r2SCAN+U predicts that CaBiCr₂O₈ [F222] has a plasma frequency of 0.43 eV, a rms Fermi velocity of 0.97 ×10⁵ m/s, a resistivity times mean free path of 308 ×10⁻¹⁶ Ω m², a lowest plasma frequency of 0.37 eV, a highest plasma frequency of 0.52 eV and a resistivity times mean free path along best axis of 266 ×10⁻¹⁶ Ω m². r²SCAN gives Pt2In3 [P-3m1] a plasma frequency of 5.38 eV, a rms Fermi velocity of 10.5 ×10⁵ m/s, a resistivity times mean free path of 18.6 ×10⁻¹⁶ Ω m², a lowest plasma frequency of 4.17 eV, a highest plasma frequency of 5.89 eV and a resistivity times mean free path along best axis of 15.8 ×10⁻¹⁶ Ω m². r²SCAN gives Hf₄Ni₃Pt [Pmm2] a plasma frequency of 3.61 eV, a rms Fermi velocity of 3.92 ×10⁵ m/s, a resistivity times mean free path of 15.9 ×10⁻¹⁶ Ω m², a lowest plasma frequency of 3.15 eV, a highest plasma frequency of 4.19 eV and a resistivity times mean free path along best axis of 12.1 ×10⁻¹⁶ Ω m². r2SCAN+rVV10 gives Rb₃NaU₂Se₆ [C2/m] a plasma frequency of 0.35 eV, a rms Fermi velocity of 1.10 ×10⁵ m/s, a resistivity times mean free path of 457 ×10⁻¹⁶ Ω m², a lowest plasma frequency of 0.06 eV, a highest plasma frequency of 0.48 eV and a resistivity times mean free path along best axis of 255 ×10⁻¹⁶ Ω m².